Calculated properties

| compound | functional | result |
|---|---|---|
| Σ19(331) GB of Cu with O_i (site 1) + O_i (site 2) | PET-MAD (a learned potential) | segregation energy per defect -0.94 eV; boundary energy -1.25 J/m²; excess volume 1.24 Å |
| (20-21) grain boundary in ruthenium with sulfur filling interstice 1 and oxygen replacing the host atom at the open site | r²SCAN (VASP, on a learned potential's structure, coarse mesh) | segregation energy per defect -1.58 eV; boundary energy -1.12 J/m² |
| a Σ11(113) grain boundary in Ir with Si in hole 1 | PET-MAD (a learned potential, grain ang: 18, relaxed ang: 11) | segregation energy per defect -0.38 eV; excess volume 1.04 Å |
| a Σ11(113) grain boundary in Mo with C in hole 1 | PET-MAD (a learned potential) | segregation energy per defect -2.41 eV; excess volume 0.277 Å |
| a (10-11) grain boundary in Ru with C in hole 1 and its roomy atom taken out, in a 2-fold cell | PET-MAD (a learned potential) | segregation energy per defect -0.238 eV; excess volume 0.626 Å |
| Σ5(210) grain boundary in Cu, second form, with C in hole 1 and O in hole 2 and O in hole 3 | PET-MAD (a learned potential) | segregation energy per defect -0.78 eV; boundary energy -0.256 J/m²; excess volume 0.957 Å |
| a Σ3 twist (110) grain boundary in Cu, second form, with S in hole 3 and its tight atom taken out | r²SCAN (our DFT code, relaxing) | segregation energy per defect -0.902 eV; boundary energy 0.471 J/m²; excess volume 0.830 Å |
| a Σ19(116) grain boundary in Mo with S in hole 1 and S in hole 3 | PET-MAD (a learned potential) | segregation energy per defect -2.53 eV; boundary energy -0.772 J/m²; excess volume 0.767 Å |
| a Σ13(134) grain boundary in Mo with O in hole 2 and O in hole 3 and O for its roomy atom | PET-MAD (a learned potential) | segregation energy per defect -2.28 eV; excess volume 1.21 Å |
| O-decorated Rh Σ5(310) grain boundary (one O atom in each of interstitial voids 1 and 2) | PET-MAD (a learned potential) | segregation energy per defect -1.52 eV; excess volume 1.09 Å |
| Rh Σ19(331) GB with F substituting for Rh at the open site | LDA (Quantum ESPRESSO, on a learned potential's structure) | segregation energy per defect -2.53 eV; boundary energy -1.12 J/m² |
| W Σ3(112) GB with interstitial B (site 1) and substitutional Cl (large-volume site) in a 2× supercell | PET-MAD (a learned potential) | segregation energy per defect -1.00 eV; excess volume 0.901 Å |
| a Σ5(210) grain boundary in Cu with its tight atom taken out | PET-MAD (a learned potential) | segregation energy per defect -1.18 eV; boundary energy 0.976 J/m²; excess volume 0.343 Å |
| Σ11(113) rhodium grain boundary with hydrogen segregated to interstices 1 and 2 | r2SCAN | segregation energy per defect -0.141 eV; boundary energy 0.124 J/m²; excess volume 0.392 Å; specific resistance 0.3096 fΩ m² |
| silicon-decorated Σ17(223) boundary in copper (second structure, solute atoms inserted in cavities 1 and 2) | r²SCAN (our DFT code, relaxing) | segregation energy per defect -0.0165 eV; boundary energy 0.895 J/m²; excess volume 1.05 Å; specific resistance 0.5059 fΩ m² |
| Σ = 3 (111) boundary in molybdenum with the atom at its crowded site removed | PET-MAD (a learned potential) | segregation energy per defect -2.67 eV; boundary energy 1.78 J/m²; excess volume 0.201 Å |
| Σ3(111) Cu GB with C inserted in cavity 1 | r²SCAN (our DFT code, relaxing) | segregation energy per defect 0.74 eV; boundary energy 2.16 J/m²; excess volume 0.930 Å; specific resistance 0.8524 fΩ m² |
| Ru (10-13) grain boundary with S segregated to interstitial sites 1 and 3 | r2SCAN | segregation energy per defect -1.67 eV; boundary energy -1.61 J/m²; excess volume 1.25 Å; specific resistance 0.7081 fΩ m² |
| P-doped Ir Σ3(111) GB (substitution at the open site, 3-fold cell) | PET-MAD (a learned potential, grain ang: 19, relaxed ang: 12) | segregation energy per defect 0.0915 eV; boundary energy 0.15 J/m²; excess volume 0.680 Å |
| a (10-14) grain boundary in Ru with O in hole 1 and C for its roomy atom and S for its tight atom | r2SCAN | segregation energy per defect -1.37 eV; boundary energy -0.539 J/m²; excess volume 1.31 Å; specific resistance 1.025 fΩ m² |
| 2-fold supercell of the second variant of the (10-14) grain boundary in ruthenium with the atom at its most crowded site removed | PET-MAD (a learned potential) | segregation energy per defect -1.35 eV; boundary energy 1.85 J/m²; excess volume 0.288 Å |
| Σ11(113) grain boundary in iridium with chlorine occupying interstitial position 1 | LDA (Quantum ESPRESSO, on a learned potential's structure) | segregation energy per defect -1.77 eV |
| a Σ11(113) grain boundary in Ir with F for its roomy atom and B for its tight atom, in a 2-fold cell | PET-MAD (a learned potential) | segregation energy per defect -0.397 eV; boundary energy -0.0662 J/m²; excess volume 1.25 Å |
| a Σ3(111) grain boundary in W with F in hole 1 | r²SCAN (VASP, on a learned potential's structure, coarse mesh) | segregation energy per defect -2.47 eV; boundary energy 0.415 J/m² |